Computed values

wurtzite MgS [P6_3mc] by DFT-HSE06 -> E_f -1.56 eV per atom; vs observed: MgS (Fm-3m): formation enthalpy = -84.39 kcal/mol (298 K)
NbMnC [P-62m] by DFT-r2SCAN -> E_f -0.19 eV per atom
CuAuY2 [Pmc2_1] by r²SCAN+D3(BJ) -> E_f -0.60 eV per atom
Al6N3P2As [Pmm2] by vdW-DF-C09 (remark: doubtful: it includes the strain energy of another functional's geometry) -> E_f -0.67 eV per atom
Ni3P [P6_322] by RPA@r²SCAN (remark: doubtful: it includes the strain energy of another functional's geometry) -> E_f -0.08 eV per atom; vs observed: Ni3P (Fe3P type, I-4): formation enthalpy = -202.5 kJ/mol (from red phosphorus)
VW3S6Te2 [Imm2] by HSE06+D3(BJ) -> E_f -0.79 eV per atom
Ru2Co2Ni [I4mm] by DFT-r2SCAN (remark: doubtful) -> E_f 0.20 eV per atom
CoTi4 [Ibam] by DFT-r2SCAN -> E_f -0.07 eV per atom
VZr3S3Se5 [P3m1] by rev-vdW-DF2 -> E_f -1.12 eV per atom
Ge3SiC2 [Imm2] by DFT-PBEsol -> E_f 0.90 eV per atom
Cd2YbP2 [P-3m1] by MACE-MPA-0 (machine-learned potential) -> E_f -0.61 eV per atom
Ni4PtHf [F-43m] by RPA@PBEsol (remark: doubtful: it includes the strain energy of another functional's geometry) -> E_f -0.50 eV per atom
IrFeN4 [P2_12_12] by DFT-HSE06 -> E_f 0.46 eV per atom
WSi4C5 [R3m] by vdW-DF2 (remark: doubtful: it includes the strain energy of another functional's geometry) -> E_f -0.04 eV per atom
Al2Mn6BC [R-3m] by PET-OMat-S (machine-learned potential) -> E_f -0.21 eV per atom
AlGaNAs [P3m1] by RPA@r²SCAN -> E_f -0.32 eV per atom
Ge7S5SeTe [R3m] by DFT-r2SCAN -> E_f -0.14 eV per atom
NbTi2Sb [P4/mmm] by DFT-PBEsol -> E_f -0.40 eV per atom
Sn3Ga2Cd2 [C2/c], P-1-type order, 75% pairs of dissimilar atoms by DFT-r2SCAN -> E_f 0.14 eV per atom
MgCd2Hg2Te5 [C2/m] by DFT-r2SCAN -> E_f -0.35 eV per atom
NiAuAgSn2 [P3m1] by DFT-HSE06 -> E_f -0.01 eV per atom
Sn2PdIr2MnTi2 [P-4m2] by DFT-PBEsol -> E_f -0.52 eV per atom
Al4In3As4P3 [R3m] by DFT-PBEsol -> E_f -0.33 eV per atom
TaSn2S2Se4 [Cm] by HSE06+D3(BJ) -> E_f -0.62 eV per atom
AuYSrS3 [C2/m] by DFT-r2SCAN -> E_f -1.78 eV per atom
CuScSSe [C2/m] by DFT (LDA) (remark: doubtful: it includes the strain energy of another functional's geometry) -> E_f -1.28 eV per atom
MgPb3TeSSe2 [C2/m] by WC (remark: doubtful: it includes the strain energy of another functional's geometry) -> E_f -0.68 eV per atom
Ir2Nb [Cmcm] by DFT-HSE06 (remark: doubtful: it includes the strain energy of another functional's geometry) -> E_f -0.57 eV per atom
SrP [C2/m] by DFT-HSE06 (remark: doubtful: it includes the strain energy of another functional's geometry) -> E_f -0.91 eV per atom
C5H5NO3 [P-1] by LAK (remark: doubtful: it includes the strain energy of another functional's geometry) -> E_f -0.44 eV per atom
ZrSnO3 [Amm2] by DFT-r2SCAN -> E_f -2.67 eV per atom
NiRu9 [P-6m2] by TPSS (remark: doubtful: it includes the strain energy of another functional's geometry) -> E_f 0.03 eV per atom